| Crystal | Space group | Case | Functional | Energy relative to the Cm order with 39% unlike pairs [meV/atom] |
|---|---|---|---|---|
| Ga2AlP3 | Cm | Cm configuration, 44% heteroatomic pairs | PET-OMAD-S (machine-learned potential) | 0.198 |